Simulation summary

DyPSeS$_{3}$ (P-1) was studied in r2SCAN+rVV10, where its field gradient Vzz (P) equals -1.95 ×10²¹ V/m², its field gradient's asymmetry (P) equals 0.39, its field gradient Vzz (Se) equals 42.2 ×10²¹ V/m² and its field gradient's asymmetry (Se) equals 0.05. Within r2SCAN meta-GGA, Ir$_{2}$TaHfCa (I-4m2) is found to have a resistivity times mean free path along worst axis of 19.0 ×10⁻¹⁶ Ω m².